According to HSE, Ga-site Hf near the a-HfO2/a-InGaZnO4 interface (2.2 Å into the amorphous InGaZnO4 from interface 1, at a site bonded to 5 O) (remark: one site in one model; shallow levels aren't counted) has an equilibrium charge state over the entire bandgap of amorphous InGaZnO4 of 1 e.
According to LAK ΔSCF on r2SCAN geometries, an O atom (neighbours Ga at 1.89 Å (which has 4 O), Ga at 1.94 Å (5 O), Ga at 1.95 Å (4 O); 3.29 Å from the defect) at an O vacancy (charge +2; the missing O was bonded to 1 In and 2 Ga; nearest metals Ga at 2.1 Å, Ga at 2.3 Å, In at 3.2 Å, In at 3.4 Å and Ga at 3.5 Å) in amorphous In-Ga-Zn-O (In:Ga:Zn = 1:2:1) (remark: not checked against measurements; a learned potential made the glass; the structure isn't a minimum in HSE06; includes a lasting rearrangement of the glass; without the cell's charged background, about 0.2 eV higher per unit of positive charge) has a core-electron binding energy shift ΔCEBE of O 1s from the O mean in the defect-free film of 0.89 eV.
At the r²SCAN level, the recoil ejection of HfS from the surface of (001) face of monoclinic HfO2, reconstructed while bare and then modified by O-to-S exchange at 11.4 per nm² (kick along the outward normal to the group HfS as a whole with ligands that it shared with its neighbours, which has 2 Hf-O, 4 Hf-S and 2 S-Hf bonds to the surface and whose Hf lies 1.36 Å below the highest atom, 1.06 nm² cell at 0 K) shows a mean Bader charge ⟨q_Hf⟩ of its bonding partners before the recoil of 2.30 e, a mean Bader charge ⟨q_O⟩ of its bonding partners before the recoil of -1.30 e and a mean Bader charge ⟨q_S⟩ of its bonding partners before the recoil of -1.11 e.
At the HISS level, O at an interstitial site near the interface between (0001)-oriented 4H-SiC and its Al2O3 overlayer (5.2 Å into the amorphous Al2O3 from interface 2, the C face, (000-1), of 4H-SiC against Al2O3, bonded to 2 Al at charge 0, bonded to 3 Al at charge -2) (remark: one site in one model; one charge is only metastable; its depth differs with its charge; the same calculation in HSE06 missed its lab check) shows an E(-1/-2) − EV in terms of the 4H-SiC valence band edge of -0.41 eV.
According to r²SCAN, an O atom (bonded to 4 Ga; 2.34 Å from the defect) at an O vacancy (charge 0; the missing O was bonded to 3 Ga; nearest metals Ga at 1.4 Å, Ga at 1.7 Å, Ga at 2.5 Å, Ga at 3.3 Å and Ga at 3.4 Å) in amorphous Ga2O3 (remark: not checked against measurements; a learned potential made the glass; with the core hole its sign may differ) has a ΔEB(O 1s, initial state) with respect to the pristine-film O average of 0.38 eV and an O 1s binding energy shift in the initial-state approximation, relative to the same atom without the defect of 0.17 eV.
According to rev-vdW-DF2, the band of the wag of NH2 bonded to Hf and Si (one mode per cell) at the reacting site after the step N-Hf(NH2)(NMe2)2* + NH3 → N-Hf(NH2)2(NMe2)* + HNMe2 (earlier: Hf(NMe2)4 binds at N-H and loses NMe2 as HNMe2, then NH3 replaces the grafted group's NMe2 with NH2, releasing HNMe2) on β-Si3N4(0001) with 6.0 NH2 and 6.0 NH per nm² (1.5 nm² cell) (remark: such values missed their lab check in r2SCAN+rVV10; the product may have lower forms) has a harmonic frequency of 800 cm-1.
According to HSE, an osmium substitutional on indium (Os_In) in c-In2O3 (charge +3, spin 1, on the In site with 6 O at a mean 2.19 Å, about C2 symmetry, nucleus: In with 6 O at 2.10 to 2.34 Å, 3.41 Å from the atom with the most spin, mean of 2 alike) (remark: the isotropic part lacks core polarization) has a smallest-magnitude principal component of the indium-115 hyperfine interaction of 43.5 MHz, a ¹¹⁵In A-tensor principal component (middle in magnitude) of 44.2 MHz and a largest-magnitude principal value of the ¹¹⁵In hyperfine tensor of 54.8 MHz.
At the PBEsol + Landauer transport level, C interstitial at the asymmetric Σ75 (3 -4 0)/(2 -11 10) grain boundary in fcc Ir (misorientation 52.2°) (site ranked 145 of 160 from the most stable by a learned potential, 0.9 solute atoms per nm²) (remark: the same calculation in r2SCAN missed its lab check on pure metals' clean boundaries; it moved off that site as it relaxed) shows a solute contribution to the specific grain boundary resistance of 0.031 fΩ m², an ASR (area-specific resistance) of 0.603 fΩ m², a mean electron reflectivity seen from the (3 -4 0) grain of 55.5 %, a mean electron reflectivity seen from the (2 -11 10) grain of 54.9 % and a Landauer G/A of 0.9155 ×10¹⁵ S/m².